First-principles data

rhombohedral ordered CdTe0.75S0.25 (R3m) / r2SCAN / lattice thermal conductivity along a at 300 K by the Boltzmann equation in r2SCAN 3.40 W/(m K) / lattice thermal conductivity along b at 300 K by the Boltzmann equation in r2SCAN 3.40 W/(m K) / lattice thermal conductivity along c at 300 K by the Boltzmann equation in r2SCAN 3.29 W/(m K) / free path beyond which half of the heat is carried at 300 K by the Boltzmann equation in r2SCAN 119.1 nm / mean lattice thermal conductivity with one isotope of each element at 300 K by the Boltzmann equation in r2SCAN 3.40 W/(m K) / share of the heat-carrying phonons' scattering that is by four-phonon collisions at 300 K by the Boltzmann equation in r2SCAN 28.0 %
orthorhombic AgCd2GaS4 (silver cadmium gallium sulfide) (Pmn21) / r2SCAN / lattice thermal conductivity along a at 300 K by the Boltzmann equation in r2SCAN 1.95 W/(m K) / lattice thermal conductivity along b at 300 K by the Boltzmann equation in r2SCAN 1.81 W/(m K) / lattice thermal conductivity along c at 300 K by the Boltzmann equation in r2SCAN 2.03 W/(m K) / free path beyond which half of the heat is carried at 300 K by the Boltzmann equation in r2SCAN 85.1 nm / mean lattice thermal conductivity with one isotope of each element at 300 K by the Boltzmann equation in r2SCAN 1.94 W/(m K) / share of the heat-carrying phonons' scattering that is by four-phonon collisions at 300 K by the Boltzmann equation in r2SCAN 24.9 %
monoclinic Ag2Ga2TeSe3 (C2) / r2SCAN / lattice thermal conductivity along a at 300 K by the Boltzmann equation in r2SCAN 0.79 W/(m K) / lattice thermal conductivity along b at 300 K by the Boltzmann equation in r2SCAN 0.74 W/(m K) / lattice thermal conductivity along c at 300 K by the Boltzmann equation in r2SCAN 0.88 W/(m K) / free path beyond which half of the heat is carried at 300 K by the Boltzmann equation in r2SCAN 11.6 nm / mean lattice thermal conductivity with one isotope of each element at 300 K by the Boltzmann equation in r2SCAN 0.80 W/(m K) / share of the heat-carrying phonons' scattering that is by four-phonon collisions at 300 K by the Boltzmann equation in r2SCAN 25.7 %
La2GdO3 (P-3m1) / r2SCAN (remark: without scattering by electrons or spins; metallic, and in good metals electrons carry most of the heat; the lattice part leaves out scattering by electrons, so may be too high) / lattice thermal conductivity along a at 300 K by the Boltzmann equation in r2SCAN 27.36 W/(m K) / lattice thermal conductivity along b at 300 K by the Boltzmann equation in r2SCAN 27.36 W/(m K) / lattice thermal conductivity along c at 300 K by the Boltzmann equation in r2SCAN 21.93 W/(m K) / mean lattice thermal conductivity with one isotope of each element at 300 K by the Boltzmann equation in r2SCAN 27.13 W/(m K) / lattice thermal conductivity in its best direction at 300 K by the Boltzmann equation in r2SCAN 27.36 W/(m K)
orthorhombic Ba3NbAs3O (Pnma) / r2SCAN+rVV10 / lattice thermal conductivity along a at 300 K by the Boltzmann equation in r2SCAN 2.80 W/(m K) / lattice thermal conductivity along b at 300 K by the Boltzmann equation in r2SCAN 2.16 W/(m K) / lattice thermal conductivity along c at 300 K by the Boltzmann equation in r2SCAN 1.36 W/(m K) / free path beyond which half of the heat is carried at 300 K by the Boltzmann equation in r2SCAN 23.2 nm / mean lattice thermal conductivity with one isotope of each element at 300 K by the Boltzmann equation in r2SCAN 2.12 W/(m K) / share of the heat-carrying phonons' scattering that is by four-phonon collisions at 300 K by the Boltzmann equation in r2SCAN 5.7 %
Cd2Sn2SbP3 (C2) / r2SCAN+rVV10 / lattice thermal conductivity along a at 300 K by the Boltzmann equation in r2SCAN 8.31 W/(m K) / lattice thermal conductivity along b at 300 K by the Boltzmann equation in r2SCAN 7.64 W/(m K) / lattice thermal conductivity along c at 300 K by the Boltzmann equation in r2SCAN 9.17 W/(m K) / free path beyond which half of the heat is carried at 300 K by the Boltzmann equation in r2SCAN 263.5 nm / mean lattice thermal conductivity with one isotope of each element at 300 K by the Boltzmann equation in r2SCAN 8.61 W/(m K) / share of the heat-carrying phonons' scattering that is by four-phonon collisions at 300 K by the Boltzmann equation in r2SCAN 15.2 %
tetragonal Ag2CuTaTe4 (silver copper tantalum telluride) (P-42m) / r2SCAN+rVV10 / lattice thermal conductivity along a at 300 K by the Boltzmann equation in r2SCAN 2.57 W/(m K) / lattice thermal conductivity along b at 300 K by the Boltzmann equation in r2SCAN 2.57 W/(m K) / lattice thermal conductivity along c at 300 K by the Boltzmann equation in r2SCAN 3.39 W/(m K) / free path beyond which half of the heat is carried at 300 K by the Boltzmann equation in r2SCAN 118.0 nm / mean lattice thermal conductivity with one isotope of each element at 300 K by the Boltzmann equation in r2SCAN 2.86 W/(m K) / share of the heat-carrying phonons' scattering that is by four-phonon collisions at 300 K by the Boltzmann equation in r2SCAN 17.0 %
tetragonal CuZnAuSiTe4 (I-4) / r2SCAN+rVV10 / lattice thermal conductivity along a at 300 K by the Boltzmann equation in r2SCAN 1.17 W/(m K) / lattice thermal conductivity along b at 300 K by the Boltzmann equation in r2SCAN 1.17 W/(m K) / lattice thermal conductivity along c at 300 K by the Boltzmann equation in r2SCAN 0.82 W/(m K) / free path beyond which half of the heat is carried at 300 K by the Boltzmann equation in r2SCAN 11.6 nm / mean lattice thermal conductivity with one isotope of each element at 300 K by the Boltzmann equation in r2SCAN 1.07 W/(m K) / share of the heat-carrying phonons' scattering that is by four-phonon collisions at 300 K by the Boltzmann equation in r2SCAN 20.9 %
orthorhombic AgInTeSe (I212121) / r2SCAN+rVV10 / lattice thermal conductivity along a at 300 K by the Boltzmann equation in r2SCAN 0.71 W/(m K) / lattice thermal conductivity along b at 300 K by the Boltzmann equation in r2SCAN 0.79 W/(m K) / lattice thermal conductivity along c at 300 K by the Boltzmann equation in r2SCAN 0.63 W/(m K) / free path beyond which half of the heat is carried at 300 K by the Boltzmann equation in r2SCAN 12.8 nm / mean lattice thermal conductivity with one isotope of each element at 300 K by the Boltzmann equation in r2SCAN 0.71 W/(m K) / share of the heat-carrying phonons' scattering that is by four-phonon collisions at 300 K by the Boltzmann equation in r2SCAN 36.5 %
monoclinic Ca2Sn3O8 (calcium tin oxide) (C2/m) / r2SCAN / lattice thermal conductivity along a at 300 K by the Boltzmann equation in r2SCAN 8.23 W/(m K) / lattice thermal conductivity along b at 300 K by the Boltzmann equation in r2SCAN 11.40 W/(m K) / lattice thermal conductivity along c at 300 K by the Boltzmann equation in r2SCAN 12.80 W/(m K) / free path beyond which half of the heat is carried at 300 K by the Boltzmann equation in r2SCAN 68.7 nm / mean lattice thermal conductivity with one isotope of each element at 300 K by the Boltzmann equation in r2SCAN 10.70 W/(m K) / share of the heat-carrying phonons' scattering that is by four-phonon collisions at 300 K by the Boltzmann equation in r2SCAN 2.9 %
ZrPtSn (F-43m) / r2SCAN / lattice thermal conductivity along a at 300 K by the Boltzmann equation in r2SCAN 16.51 W/(m K) / lattice thermal conductivity along b at 300 K by the Boltzmann equation in r2SCAN 16.51 W/(m K) / lattice thermal conductivity along c at 300 K by the Boltzmann equation in r2SCAN 16.51 W/(m K) / free path beyond which half of the heat is carried at 300 K by the Boltzmann equation in r2SCAN 61.8 nm / mean lattice thermal conductivity with one isotope of each element at 300 K by the Boltzmann equation in r2SCAN 17.39 W/(m K) / share of the heat-carrying phonons' scattering that is by four-phonon collisions at 300 K by the Boltzmann equation in r2SCAN 5.2 %
tetragonal BaZnPF (P4/nmm) / r2SCAN / lattice thermal conductivity along a at 300 K by the Boltzmann equation in r2SCAN 5.33 W/(m K) / lattice thermal conductivity along b at 300 K by the Boltzmann equation in r2SCAN 5.33 W/(m K) / lattice thermal conductivity along c at 300 K by the Boltzmann equation in r2SCAN 3.77 W/(m K) / free path beyond which half of the heat is carried at 300 K by the Boltzmann equation in r2SCAN 29.7 nm / mean lattice thermal conductivity with one isotope of each element at 300 K by the Boltzmann equation in r2SCAN 4.87 W/(m K) / share of the heat-carrying phonons' scattering that is by four-phonon collisions at 300 K by the Boltzmann equation in r2SCAN 7.0 %
tetragonal HgThV2O8 (mercury thorium vanadium oxide) (I-4m2) / r2SCAN / lattice thermal conductivity along a at 300 K by the Boltzmann equation in r2SCAN 1.68 W/(m K) / lattice thermal conductivity along b at 300 K by the Boltzmann equation in r2SCAN 1.68 W/(m K) / lattice thermal conductivity along c at 300 K by the Boltzmann equation in r2SCAN 1.76 W/(m K) / free path beyond which half of the heat is carried at 300 K by the Boltzmann equation in r2SCAN 4.6 nm / mean lattice thermal conductivity with one isotope of each element at 300 K by the Boltzmann equation in r2SCAN 1.71 W/(m K) / share of the heat-carrying phonons' scattering that is by four-phonon collisions at 300 K by the Boltzmann equation in r2SCAN 22.0 %
monoclinic NaP2 (sodium phosphide) (C2/m) / r2SCAN / lattice thermal conductivity along a at 300 K by the Boltzmann equation in r2SCAN 1.40 W/(m K) / lattice thermal conductivity along b at 300 K by the Boltzmann equation in r2SCAN 6.97 W/(m K) / lattice thermal conductivity along c at 300 K by the Boltzmann equation in r2SCAN 1.61 W/(m K) / free path beyond which half of the heat is carried at 300 K by the Boltzmann equation in r2SCAN 7.7 nm / mean lattice thermal conductivity with one isotope of each element at 300 K by the Boltzmann equation in r2SCAN 3.35 W/(m K) / share of the heat-carrying phonons' scattering that is by four-phonon collisions at 300 K by the Boltzmann equation in r2SCAN 26.5 %
triclinic In4Sn3O12 (indium tin oxide) (P-1) / r2SCAN / lattice thermal conductivity along a at 300 K by the Boltzmann equation in r2SCAN 3.92 W/(m K) / lattice thermal conductivity along b at 300 K by the Boltzmann equation in r2SCAN 3.81 W/(m K) / lattice thermal conductivity along c at 300 K by the Boltzmann equation in r2SCAN 3.74 W/(m K) / free path beyond which half of the heat is carried at 300 K by the Boltzmann equation in r2SCAN 50.4 nm / mean lattice thermal conductivity with one isotope of each element at 300 K by the Boltzmann equation in r2SCAN 3.95 W/(m K) / share of the heat-carrying phonons' scattering that is by four-phonon collisions at 300 K by the Boltzmann equation in r2SCAN 15.0 %
BeGeAs2 (I-42d) / r2SCAN+rVV10 / lattice thermal conductivity along a at 300 K by the Boltzmann equation in r2SCAN 47.68 W/(m K) / lattice thermal conductivity along b at 300 K by the Boltzmann equation in r2SCAN 47.68 W/(m K) / lattice thermal conductivity along c at 300 K by the Boltzmann equation in r2SCAN 45.80 W/(m K) / free path beyond which half of the heat is carried at 300 K by the Boltzmann equation in r2SCAN 389.7 nm / mean lattice thermal conductivity with one isotope of each element at 300 K by the Boltzmann equation in r2SCAN 49.69 W/(m K) / share of the heat-carrying phonons' scattering that is by four-phonon collisions at 300 K by the Boltzmann equation in r2SCAN 6.1 %
rhombohedral HgZnSeS (R3m) / r2SCAN / lattice thermal conductivity along a at 300 K by the Boltzmann equation in r2SCAN 2.43 W/(m K) / lattice thermal conductivity along b at 300 K by the Boltzmann equation in r2SCAN 2.43 W/(m K) / lattice thermal conductivity along c at 300 K by the Boltzmann equation in r2SCAN 1.21 W/(m K) / free path beyond which half of the heat is carried at 300 K by the Boltzmann equation in r2SCAN 14.6 nm / mean lattice thermal conductivity with one isotope of each element at 300 K by the Boltzmann equation in r2SCAN 2.05 W/(m K) / share of the heat-carrying phonons' scattering that is by four-phonon collisions at 300 K by the Boltzmann equation in r2SCAN 33.5 %
triclinic HgVO3 (mercury vanadium oxide) (P-1) / r2SCAN+rVV10 / lattice thermal conductivity along a at 300 K by the Boltzmann equation in r2SCAN 3.52 W/(m K) / lattice thermal conductivity along b at 300 K by the Boltzmann equation in r2SCAN 1.36 W/(m K) / lattice thermal conductivity along c at 300 K by the Boltzmann equation in r2SCAN 1.65 W/(m K) / free path beyond which half of the heat is carried at 300 K by the Boltzmann equation in r2SCAN 3.7 nm / mean lattice thermal conductivity with one isotope of each element at 300 K by the Boltzmann equation in r2SCAN 2.10 W/(m K) / share of the heat-carrying phonons' scattering that is by four-phonon collisions at 300 K by the Boltzmann equation in r2SCAN 19.1 %
β-Al2TiO5 (Cmcm) / r2SCAN / lattice thermal conductivity along a at 300 K by the Boltzmann equation in r2SCAN 11.51 W/(m K) / lattice thermal conductivity along b at 300 K by the Boltzmann equation in r2SCAN 13.25 W/(m K) / lattice thermal conductivity along c at 300 K by the Boltzmann equation in r2SCAN 12.41 W/(m K) / free path beyond which half of the heat is carried at 300 K by the Boltzmann equation in r2SCAN 89.3 nm / mean lattice thermal conductivity with one isotope of each element at 300 K by the Boltzmann equation in r2SCAN 12.42 W/(m K) / share of the heat-carrying phonons' scattering that is by four-phonon collisions at 300 K by the Boltzmann equation in r2SCAN 8.6 % [lab value: thermal conductivity = 2 W/(m K) (tialite, ceramic, sintered at 1500 C, density only 2.9-3.0 g/cm3)]
olivine-type Mg2SnSe4 / r2SCAN+rVV10 / lattice thermal conductivity along a at 300 K by the Boltzmann equation in r2SCAN 1.46 W/(m K) / lattice thermal conductivity along b at 300 K by the Boltzmann equation in r2SCAN 2.27 W/(m K) / lattice thermal conductivity along c at 300 K by the Boltzmann equation in r2SCAN 2.78 W/(m K) / free path beyond which half of the heat is carried at 300 K by the Boltzmann equation in r2SCAN 37.3 nm / mean lattice thermal conductivity with one isotope of each element at 300 K by the Boltzmann equation in r2SCAN 2.20 W/(m K) / share of the heat-carrying phonons' scattering that is by four-phonon collisions at 300 K by the Boltzmann equation in r2SCAN 6.3 %
rhombohedral CdInSbTe (R3m) / r2SCAN / lattice thermal conductivity along a at 300 K by the Boltzmann equation in r2SCAN 6.08 W/(m K) / lattice thermal conductivity along b at 300 K by the Boltzmann equation in r2SCAN 6.08 W/(m K) / lattice thermal conductivity along c at 300 K by the Boltzmann equation in r2SCAN 5.80 W/(m K) / free path beyond which half of the heat is carried at 300 K by the Boltzmann equation in r2SCAN 147.1 nm / mean lattice thermal conductivity with one isotope of each element at 300 K by the Boltzmann equation in r2SCAN 6.05 W/(m K) / share of the heat-carrying phonons' scattering that is by four-phonon collisions at 300 K by the Boltzmann equation in r2SCAN 20.7 %
orthorhombic BaZnTe2O7 (Ama2) / r2SCAN / lattice thermal conductivity along a at 300 K by the Boltzmann equation in r2SCAN 4.56 W/(m K) / lattice thermal conductivity along b at 300 K by the Boltzmann equation in r2SCAN 1.73 W/(m K) / lattice thermal conductivity along c at 300 K by the Boltzmann equation in r2SCAN 3.38 W/(m K) / free path beyond which half of the heat is carried at 300 K by the Boltzmann equation in r2SCAN 27.2 nm / mean lattice thermal conductivity with one isotope of each element at 300 K by the Boltzmann equation in r2SCAN 3.24 W/(m K) / share of the heat-carrying phonons' scattering that is by four-phonon collisions at 300 K by the Boltzmann equation in r2SCAN 9.3 %
tetragonal CdBeTe2 (cadmium beryllium telluride) (I-42d) / r2SCAN+rVV10 / lattice thermal conductivity along a at 300 K by the Boltzmann equation in r2SCAN 6.88 W/(m K) / lattice thermal conductivity along b at 300 K by the Boltzmann equation in r2SCAN 6.88 W/(m K) / lattice thermal conductivity along c at 300 K by the Boltzmann equation in r2SCAN 5.83 W/(m K) / free path beyond which half of the heat is carried at 300 K by the Boltzmann equation in r2SCAN 161.3 nm / mean lattice thermal conductivity with one isotope of each element at 300 K by the Boltzmann equation in r2SCAN 6.70 W/(m K) / share of the heat-carrying phonons' scattering that is by four-phonon collisions at 300 K by the Boltzmann equation in r2SCAN 13.6 %
stannite-type CuZn2InS4 / r2SCAN+rVV10 / lattice thermal conductivity along a at 300 K by the Boltzmann equation in r2SCAN 14.37 W/(m K) / lattice thermal conductivity along b at 300 K by the Boltzmann equation in r2SCAN 14.37 W/(m K) / lattice thermal conductivity along c at 300 K by the Boltzmann equation in r2SCAN 13.98 W/(m K) / free path beyond which half of the heat is carried at 300 K by the Boltzmann equation in r2SCAN 214.8 nm / mean lattice thermal conductivity with one isotope of each element at 300 K by the Boltzmann equation in r2SCAN 14.48 W/(m K) / share of the heat-carrying phonons' scattering that is by four-phonon collisions at 300 K by the Boltzmann equation in r2SCAN 19.3 %